compound & space group & case & theory & remark & result \\
\hline
orthorhombic S2Si & Ibam, orthorhombic & Rh replacing Si (RhSi), doped with 25% rhodium & rVV10 & - & net spin moment of the cell 1 μB; largest spin moment on one atom 0.403 μB \\
In2N6Sc3Y & Amm2, orthorhombic & neutral N vacancy (VN) (next to 1 In and 5 Sc), cell size N_atoms = 24 & PBEsol & doubtful & net spin moment of the cell 0.140 μB; largest spin moment on one atom 0.023 μB \\
IrLa6O12 & R-3, rhombohedral & neutral O vacancy (VO) (next to 1 Ir), cell size N_atoms = 38 & vdW-DF-C09 & - & net spin moment of the cell 4 μB; largest spin moment on one atom 1.146 μB \\
CdCrF6 & R-3, rhombohedral & Ag replacing Cd (AgCd), 1 out of 4 & PBEsol & - & net spin moment of the cell 7 μB; largest spin moment on one atom 1.663 μB \\
FLiO4SiSr2 & P21/m, monoclinic & Zn replacing Li (ZnLi), 1 out of 4 & r2SCAN+D3(BJ) & - & net spin moment of the cell 1 μB; largest spin moment on one atom 0.147 μB \\
MgV2O4 & Imma & Sb substituting for Mg, 1 in 4 & HISS & - & net spin moment of the cell 17 μB; largest spin moment on one atom 1.869 μB \\
MgTi & P4/nmm & Mn substituting for Mg, 1 in 18 & r2SCAN+rVV10 & doubtful & net spin moment of the cell 3.519 μB \\
SrAl2O4 & Ama2 & N substituting for O (site 1 of 3), 3.12% N & r2SCAN+D3(BJ) & - & net spin moment of the cell 1 μB; largest spin moment on one atom 0.614 μB \\
AgO3V & P1, triclinic & Zn replacing Ag (Zn_Ag) (site 2 of 4), 1 out of 8 & GAM & - & net spin moment of the cell 1 μB; largest spin moment on one atom 0.770 μB \\
C2La2N4O & C2/c, monoclinic & Br replacing O (BrO), 1 out of 6 & r2SCAN & - & net spin moment of the cell 1 μB; largest spin moment on one atom 0.096 μB \\
B3Ga4P7 & Cm, monoclinic & neutral P vacancy (VP) (site 2 of 7), cell size N_atoms = 42 & PBEsol & - & net spin moment of the cell 0.994 μB; largest spin moment on one atom 0.161 μB \\
Cs2SnSb2 & C2/c & Se substituting for Sb, 1 in 12 & r2SCAN+rVV10 & - & net spin moment of the cell 1 μB; largest spin moment on one atom 0.141 μB \\
InMgO4V & Imma, orthorhombic & Pb replacing In (Pb_In), 1 out of 4 & HSE06 & - & net spin moment of the cell 7 μB; largest spin moment on one atom 1.679 μB \\
AsBiSe3 & R3m, rhombohedral & Si replacing As (SiAs), 1 out of 7 & r2SCAN+rVV10 & - & net spin moment of the cell 1 μB; largest spin moment on one atom 0.258 μB \\
AgNCO & P21/m & Te substituting for Ag, 1 in 8 & r2SCAN+D3(BJ)-ATM & - & net spin moment of the cell 1 μB; largest spin moment on one atom 0.289 μB \\
BaCeN2 & P63/mmc, hexagonal & neutral N self-interstitial (N_i), cell size N_atoms = 32 & MS1 & - & net spin moment of the cell 1.001 μB; largest spin moment on one atom 0.195 μB \\
cubic Cu3N & - & Ir replacing Cu (IrCu), 1 out of 24 & r2SCAN & doubtful: the moment doesn't fit the electron count, so bands are partly filled on this k-mesh & net spin moment of the cell 1.111 μB; largest spin moment on one atom 0.497 μB \\
NiO4U & Imma, orthorhombic & neutral O vacancy (VO) (next to 2 Ni and 1 U), cell size N_atoms = 24 & TM & - & net spin moment of the cell 6 μB; largest spin moment on one atom 1.551 μB \\
I2RbTl & R-3m, rhombohedral & Pb replacing Tl (PbTl), 1 out of 7 & PBEsol+SOC & doubtful & net spin moment of the cell 0.106 μB; largest spin moment on one atom 0.009 μB \\
CsCaSbCl6 & P312 & neutral Cl vacancy, 27-atom cell & MS-B86bl & - & net spin moment of the cell 1 μB; largest spin moment on one atom 0.353 μB \\
RbCl & R3m & Ba substituting for Rb (site 1 of 2), 1 in 14 & r2SCAN+D4 & doubtful: the moment doesn't fit the electron count, so bands are partly filled on this k-mesh & net spin moment of the cell 0.749 μB; largest spin moment on one atom 0.013 μB \\
ordered Mg0.875Zn0.125O & R-3m, rhombohedral & In replacing Mg (InMg) (site 2 of 4), doped with 4.76% indium & r2SCAN & doubtful & net spin moment of the cell 0.360 μB; largest spin moment on one atom 0.130 μB \\
ordered Mg0.25Cd0.25Zn0.5O & P-42m, tetragonal & neutral Zn vacancy (VZn), cell size N_atoms = 32 & r2SCAN & - & net spin moment of the cell 2 μB; largest spin moment on one atom 0.308 μB \\
wurtzite MgSe & P63mc, hexagonal & Zr replacing Mg (ZrMg), 1 out of 36 & vdW-DF & - & net spin moment of the cell 1.989 μB; largest spin moment on one atom 1.486 μB \\
Cl6SnZr & R-3, rhombohedral & Sb replacing Sn (SbSn), 1 out of 4 & LAK & - & net spin moment of the cell 1 μB; largest spin moment on one atom 0.229 μB \\
Nb2O8TiZn & P2, monoclinic & Al replacing Zn (AlZn), 1 out of 4 & r2SCAN & - & net spin moment of the cell 1 μB; largest spin moment on one atom 0.153 μB \\
ilmenite-type CuO3V & R-3, rhombohedral & Pb replacing vanadium (Pb_V), 1 out of 8 & r2SCAN-L & - & net spin moment of the cell 1 μB; largest spin moment on one atom 0.239 μB \\
ordered HgSe0.25Te0.75 & P-4m2, tetragonal & Sb replacing Se (SbSe), 1 out of 4 & HSE06 & doubtful: the k-mesh, or the interpolation on it, may be too coarse & net spin moment of the cell 3 μB; largest spin moment on one atom 0.264 μB \\
Al2Se6Zn3 & R3, rhombohedral & Bi replacing Se (BiSe) (site 1 of 4), 1 out of 24 & HSE06 & - & net spin moment of the cell 1 μB; largest spin moment on one atom 0.236 μB \\
HfS3 & P21/m, monoclinic & Mg replacing Hf (MgHf), doped with 12.5% magnesium & rVV10 & doubtful: the cells may be in different spin or electronic states, so their differences needn't come from the stated change & net spin moment of the cell 2 μB; largest spin moment on one atom 0.254 μB \\
Fe2O5Ti & C2/c, monoclinic & vanadium replacing Ti, 1 out of 4 & TM & - & net spin moment of the cell 1 μB; largest spin moment on one atom 3.781 μB \\
ScOF & Pnma & N substituting for O, 1 in 16 & r2SCAN & - & net spin moment of the cell 1 μB; largest spin moment on one atom 0.739 μB \\